Calculated properties

Task: estimate the DFT-r2SCAN result for interstitial Co at the perfect screw dislocation in Ge (space group Fd-3m) (Burgers vector 1/2⟨110⟩, line along ⟨110⟩, core structure: glide set, reconstructed with a double period, one defect per 16.1 Å of line).
Answer: distance from Co to its nearest atom (at the core, charge 0) 2.30 Å, Löwdin charge of Co (at the core, charge 0) 0.52 e, Hirshfeld moment of Co (at the core, charge 0) 0.86 μB, distance of its best site from the core's centre (charge 0) 1.9 Å and excess Voronoi volume of its best site in the clean core (charge 0) 4.5 %

Task: estimate the ωB97X-D3(BJ) result for the gas-phase abstraction Ti(CH3)2Cp2 + H → Ti(CH2)(CH3)Cp2 + H2.
Answer: C-H distance (reacting bond in the first reactant) 1.10 Å, C-H Mayer bond order (reacting bond in the first reactant) 0.91, Hirshfeld charge on the Ti in the first reactant 0.34 e and Hirshfeld charge on the C at the reaction site in the first reactant -0.28 e

Q: What does ωB97M-V/SMD//B3LYP-D4 give for the aqueous cleavage of the Si-N bond of Si(OPO(OH)2)(OH)2-NHSiH3 (a cluster model of nitride in phosphoric acid) by F⁻ with NH4⁺ (extra explicit H2O: 3, etchant: 1 mol/L, preassociated, mechanism: associative) (remark: this method missed its lab check)?
A: The electronic energy of the reactant complex relative to the separated reactants is -93.8 kJ/mol, the electronic energy of the first transition state relative to the separated reactants (Si-F forms) is -71.1 kJ/mol, the electronic energy of the intermediate relative to the separated reactants (adduct) is -135.1 kJ/mol, the electronic energy of the second transition state relative to the separated reactants (Si-N breaks) is -110.5 kJ/mol and the electronic energy of the product complex relative to the separated reactants is -129.5 kJ/mol.

Q: What does DFT-r2SCAN give for the B–Mg complex (B_Al–Mg_Al) in wurtzite AlN (space group P6_3mc, No. 186) (charge state -1)?
A: The Bader charge of N (one atom 1.0 Å from the defect's centre) is -2.32 e, the Bader charge of N (mean over 2 atoms 2.3 Å from the defect's centre) is -2.31 e, the Bader charge of N (mean over 2 atoms 2.6 Å from the defect's centre) is -2.38 e, the Bader charge of Al (mean over 3 atoms 2.6 Å from the defect's centre) is 2.39 e, the Bader charge of N (one atom 3.1 Å from the defect's centre) is -2.32 e and the Bader charge of Al (one atom 3.4 Å from the defect's centre) is 2.39 e.

Q: What does r²SCAN+rVV10 give for the band of the rock of SiH3 bonded to Si (2 modes per cell) at the reacting site after the step Si2H6(g) → Si2H5* + H* (at two neighbouring top atoms (bare Si and bare Si)) on otherwise H-covered Si(111) (1.2 nm² cell) (remark: the product may have lower forms)?
A: The harmonic wavenumber of the band's lowest mode is 501 cm-1, the harmonic wavenumber of the band's highest mode is 518 cm-1, the harmonic wavenumber (as seen by a field normal to the surface) is 501 cm-1 and the harmonic wavenumber (as seen by a field parallel to the surface) is 512 cm-1.

Q: What does DFT-PBEsol give for the band of the N-C stretch of CH3 bonded to N (mixed with the C-C stretch of CH3 bonded to C; the 3rd highest in wavenumber of 3 such; 2 modes per cell) at the reacting site after the step N-H* + Hf(NEtMe)4 → N-Hf(NEtMe)3* + HNEtMe on β-Si3N4(0001) with 6.0 NH2 and 6.0 NH per nm² (1.5 nm² cell) (remark: not checked against measurements; the product may have lower forms)?
A: The infrared intensity (per cell, field normal to the surface) is 6.0 km/mol.

Task: estimate the LAK on r²SCAN geometries result for an O atom (bonded to 2 Ga; to 1 In and 2 Ga without the defect; 3.69 Å from the defect) at interstitial H (charge -1; as a hydroxyl; nearest metals Ga at 2.3 Å, In at 2.5 Å, Ga at 2.5 Å, In at 2.6 Å and In at 2.9 Å) in amorphous 3:2:1 indium-gallium-zinc oxide (remark: such values missed their lab check; a learned potential made the glass; metals trap two of the electrons, and in HSE06 such forms are almost never as stable as charge +1; includes a lasting rearrangement of the glass).
Answer: quadrupole coupling C_Q of ¹⁷O -4.43 MHz

Task: estimate the rev-vdW-DF2 result for the band of the symmetric N-C stretch of CH3 bonded to N (3 modes per cell) at the reacting site after the step Hf-O-H* + Hf(NMe2)4 → Hf-O-Hf(NMe2)3* + HNMe2 (earlier: HfCl4 binds at O-H and loses Cl as HCl, then H2O replaces the grafted group's Cl with OH, releasing HCl (three times)) on alpha-cristobalite SiO2 (101) surface carrying 4.9 × 10¹⁴ single silanols/cm² (cell area 1.6 nm²) (remark: not checked against measurements; the product may have lower forms).
Answer: infrared intensity (per cell, field normal to the surface) 120 km/mol

Task: estimate the BEEF-vdW on rescaled rev-vdW-DF2 geometries result for migration of atomic fluorine out toward the stepped (321) face of molybdenum (adsorbate density 10.8 F nm⁻² (6/cell), subsurface-to-surface path of the weakest-bound atom between its lowest-energy sites, initial depth up to 2.15 Å, remaining adsorbates on the surface) (remark: not checked against measurements; a lower route may have been missed).
Answer: overall barrier (without zero-point energy) 0.29 eV

Q: What does a mean-field microkinetic model on RPBE//rev-vdW-DF2 (worse than guessing on published processes) give for three-reactant thermal ALD of tungsten on the W(110) facet, with a WCl6 dose, then a HI dose, then a H2 dose (doses: 10 Pa for 2 s then 100 Pa for 10 s then 100 Pa for 10 s, with 5 s purges) (remark: this model missed its lab check; no growth of W; that may be false, as this functional puts deposition too far uphill)?
A: The net W growth per cycle (100 °C) is 0.00 atoms/nm² and the net W growth per cycle (200 °C) is 0.00 atoms/nm².

Task: estimate the RPBE result for AlAs (space group F-43m, No. 216) ((111)[11-2] shear test under a steady hydrostatic tensile preload of 2 GPa, otherwise free to deform, stress and strain zeroed after preloading) (remark: not checked against measurements; another distortion may set in much earlier).
Answer: ideal shear strength (first peak of the true stress) 6.00 GPa and engineering shear strain at the peak stress 38.5 %

Q: What does r²SCAN+rVV10 give for wurtzite GaN with 16.7% Ca and 16.7% Zr on the cation sublattice ((0001)-oriented film at +2% epitaxial strain, biaxial, one Ga32Ca8Zr8N48 special quasirandom structure, uniform switching through the hexagonal layered (h-BN-type) phase)?
A: The volume per cation site (at the transition state) is 24.57 Å³, the c/a ratio (at the transition state) is 1.415 and the computed band gap (at the transition state) is 1.59 eV.

Q: What does rev-vdW-DF2 give for CH3* on Si-terminated PtSi(011) (b < a < c) at a preadsorbed F coverage of 5.1 nm⁻² (surface cell area 1.58 nm²) (remark: this method missed its lab check on clean surfaces; the surface itself rearranges; the layer rearranges into a higher form than its reference, and a lower one may exist)?
A: The adsorption energy (negative if bound) is -2.14 eV and the change in adsorption energy from the clean surface (positive if weaker) is 0.88 eV.

Task: estimate the collision theory for hard spheres 5 Å across result for MoBr4 + SiH2 → Mo(SiH2Br)Br3 (insertion, gas phase) (remark: not checked against measurements; no saddle was found, and the real rate may be far lower; one step's saddle wasn't found in DFT; may be far slower at low pressure).
Answer: log10 of an upper bound on the rate constant in cm³ molecule⁻¹ s⁻¹ (100 °C, high-pressure limit) -9.4, log10 of an upper bound on the rate constant in cm³ molecule⁻¹ s⁻¹ (200 °C, high-pressure limit) -9.3, log10 of an upper bound on the rate constant in cm³ molecule⁻¹ s⁻¹ (300 °C, high-pressure limit) -9.3 and log10 of an upper bound on the rate constant in cm³ molecule⁻¹ s⁻¹ (400 °C, high-pressure limit) -9.3

Task: estimate the r²SCAN with HSE06 band edges result for the Co interstitial (Co_i) in ZrSiO4 (space group I4_1/amd, No. 141) (under the most favourable growth conditions for the dopant, Δμ_Co = 0 eV relative to the elemental phase) (remark: a lower state may be missing; an unsure finite-size correction; not checked against measurements).
Answer: formation energy with Fermi level at valence band top (charge +3) -5.07 eV

Q: What does DD-PBE0 give for H substituting for O (H_O) in amorphous In2O3 simulated with 150-atom cells (remark: a learned potential made the glass; not checked against measurements)?
A: The standard deviation over sites of the reaction energy per H of filling the vacancy from H2 gas (charge 0 when empty and +1 when filled, Fermi level at the conduction band minimum) is 0.58 eV and the standard deviation over sites of the reaction energy per H of filling the vacancy from H2 gas (charge +2 when empty and +1 when filled, Fermi level at the conduction band minimum) is 0.26 eV.

Task: estimate the transition-state theory on RPBE with r²SCAN+rVV10's prefactor result for a single indium adatom at an A-type step, with its square microfacet, on Au(111) (remark: the same calculation in r2SCAN+rVV10 missed its lab check on barriers).
Answer: rate per path of hopping along the step's foot (25 °C) 1.9e+09 s⁻¹, rate per path of hopping along the step's foot (100 °C) 8.1e+09 s⁻¹, rate per path of hopping along the step's foot (250 °C) 4.3e+10 s⁻¹ and rate per path of hopping along the step's foot (400 °C) 1.1e+11 s⁻¹

Task: estimate the RPBE ΔSCF on r²SCAN+rVV10 geometries result for a surface Ni atom (bonded to H and 5 Si, and to Si of the adsorbate; 0.2 Å above the adsorbate-free surface's top heavy atom) beside intact adsorbed SiH3(NMe2) on bare, unpassivated NiSi(010) (space group No. 62, Pnma setting, b shortest) (surface coverage 0.89 nm⁻²) (remark: its lab check passed, but had no case like this; the thin slab distorts; the surface is metastable, as it has a lower form).
Answer: core-level Ni 2p3/2 binding-energy shift (relative to the substrate's own line) -0.42 eV

Task: estimate the r²SCAN+rVV10 result for the reaction CBr4(g) → CBr3* + Br* (dissociative adsorption; CBr3 goes to the As atom and Br to the Ga atom) at two top atoms that face each other across a trough (bare Ga and bare As) on GaAs(110) surface without adsorbates (1.35 nm² surface cell) (remark: this method missed its lab check on barriers; a spin crossing wasn't calculated).
Answer: activation barrier (from the adsorbed state) 0.31 eV, transition-state energy (relative to the separated reactants) -0.33 eV, reverse barrier 1.42 eV and overall barrier (largest rise from any state to a later one) 0.31 eV

Q: What does RPBE give for Sn (space group I4_1/amd, No. 141) (β-tin type, [001] shear on (010), remaining stresses relaxed to zero) (remark: so low a stress is rough, and there may be a later peak)?
A: The true shear stress (at 1.4% shear strain) is 0.26 GPa, the true shear stress (at 3.5% shear strain) is 0.61 GPa and the true shear stress (at 4.4% shear strain) is 0.72 GPa.

Q: What does RPBE on rescaled r²SCAN geometries give for a freestanding (101) thin film (t = 1.19 nm) of MoSi2 (space group I4/mmm, No. 139) (atomic layers: 12, termination: Si on Mo (both surfaces), as-cut outer layer spacing: 0.99 Å, adsorbate: F (ordered, top surface), coverage: 7.4 atoms/nm²) (remark: this method missed its lab check on elements' work functions)?
A: The work function (mean of the top and bottom faces) is 4.80 eV.

Task: estimate the ωB97X-D3(BJ) result for the gas-phase protolysis Pt(CH3)3Cp + CH3CH2OH → Pt(CH3CH2O)(CH3)2Cp + CH4.
Answer: reaction entropy at 298 K and 1 bar -42.0 J/(mol K) and zero-point contribution to the reaction enthalpy -4.2 kJ/mol

Task: estimate the HSE06 + one-dimensional multiphonon theory result for Be on Si's site next to Mg on Si's site in 4H-SiC (space group P63mc) (on the hexagonal site of Si and the hexagonal site of Si, net spin 1 μB at charge -1 and 0 μB at charge -2, in a metastable form at charge -2) (remark: the spin is unsure; from an extrapolated curve; other routes probably dominate; such values missed their lab check badly, and real capture can be far faster).
Answer: direct multiphonon capture cross-section at 300 K (hole capture at charge -2) 1e-15 cm², direct multiphonon capture cross-section at 150 K (hole capture at charge -2) 1.5e-15 cm², direct multiphonon capture cross-section at 450 K (hole capture at charge -2) 1.2e-15 cm², direct multiphonon capture coefficient at 300 K (hole capture at charge -2) 9.4e-09 cm³/s and activation energy of the capture cross-section near 300 K (hole capture at charge -2) 0.00 eV

Q: What does PBEsol on r²SCAN+rVV10 geometries give for a free-standing (001) slab of polar orthorhombic (Pca21) ZrO2 with 6 cation layers (c polar, 53 Å² 1×2 cell, 2 × (OH⁻ on the P+ surface, H⁺ on the P− surface), 2 Lu replacing Zr in the outermost cation layer at P+, 1 oxygen vacancy per cell) (remark: the same calculation in r2SCAN+rVV10 missed its lab check; the doped film is only metastable with the dopants in the middle; includes a rearrangement of a face with the dopants in the middle)?
A: The segregation energy from the film's middle (negative if favorable) is 0.055 eV per Lu.

Q: What does r²SCAN+rVV10 give for a surface Hf atom (bonded to 3 O and 3 F, and to Cl of the adsorbate; 2.7 Å below the adsorbate-free surface's top heavy atom) beside intact adsorbed AlCl3 on amorphous HfO2 with a surface fluorine density of 6.7 nm⁻² (surface coverage 0.84 nm⁻²) (remark: one small patch, and a learned potential made the glass; the surface is metastable, as it has a lower form)?
A: The shortest bond length Hf-O is 1.95 Å, the longest bond length Hf-O is 2.03 Å, the shortest bond length Hf-F is 2.19 Å, the longest bond length Hf-F is 2.22 Å and the bond length Hf-Cl (to the adsorbate) is 2.77 Å.

Q: What does DFT-r2SCAN give for Mg at the Σ5 (210)[001] symmetric tilt grain boundary in fcc Al (substituting for Al 2.0 Å from the boundary plane, one solute atom per 0.89 nm²) (remark: this method missed its lab check)?
A: The segregation energy from a substitutional site in bulk Al (negative if bound) is -0.14 eV.

Task: estimate the rev-vdW-DF2 result for Co(CO)3(NO) adsorbed on the Co-precovered (17.6 nm⁻²), Al/Co-terminated (110) surface of CoAl (surface cell area 0.91 nm²) (remark: it may split as it lands).
Answer: Co-N bond length within the adsorbate 1.92 Å and N-O bond length within the adsorbate 1.37 Å

Q: What does r²SCAN+rVV10 give for BaTiO3 (perovskite, 8 f.u.) with 1 Ga-for-Ti and 1 Ta-for-Ti substitutions (lowest-energy configuration found, relaxed to zero stress, space group Cm) (remark: not checked against measurements)?
A: The effective coordination number of Ti is 5.3, the largest displacement of Ti from its ideal site is 0.18 Å, the mean bond length of Ta is 1.992 Å, the shortest bond of Ta is 1.971 Å, the effective coordination number of Ta is 6 and the largest displacement of Ta from its ideal site is 0.04 Å.

Task: estimate the DFT-HSE06 result for monoclinic-phase ZrO2 (P21/c) with 3.12% of anion sites occupied by N and 3.12% by Cl (fully relaxed Zr32O60N2Cl2 supercell) (remark: not checked against measurements).
Answer: mean optical permittivity 4.65

Task: estimate the LAK with a full core hole on r²SCAN geometries result for an O atom (neighbours Ga at 1.85 Å (which has 4 O), Zn at 1.93 Å (4 O), Zn at 2.03 Å (4 O)) in amorphous 1:3:6 indium-gallium-zinc oxide (defect-free, melt-quenched sample 8, broadened by 1 eV, energy scale aligned to the experimental peak of ZnO) (remark: such values missed their lab check; a learned potential made the glass).
Answer: onset of the O K-edge absorption (where the cross-section reaches 0.25 Mb) 531.96 eV, centroid of the O K-edge absorption (over 528 to 548 eV) 538.43 eV, peak energy of the O K-edge absorption (1st of 3 peaks) 533.7 eV, peak energy of the O K-edge absorption (2nd of 3 peaks) 536.7 eV and peak energy of the O K-edge absorption (3rd of 3 peaks) 547.0 eV

Task: estimate the DFT-r2SCAN result for Pd at the fcc Cu Σ19(331)[1-10] symmetric tilt grain boundary (solute on the Cu site 2.3 Å away from the interface plane, boundary area of 1.11 nm² per solute atom) (remark: this method missed its lab check).
Answer: segregation energy from a substitutional site in bulk Cu (negative if bound) -0.19 eV

Task: estimate the DFT-r2SCAN result for interstitial H near SiO2-covered polar faces of Al0.25Ga0.75N (in Al0.25Ga0.75N, 4.8 Å from interface 2 on its N face (000-1) facing SiO2, relaxed with 1 N bond(s) at charge +1 and 3 Al bond(s) at charge -1) (remark: one site in one model; shallow levels aren't counted).
Answer: stable charge with the Fermi level at the VBM of Al0.25Ga0.75N 1 e and stable charge with the Fermi level at the CBM of Al0.25Ga0.75N -1 e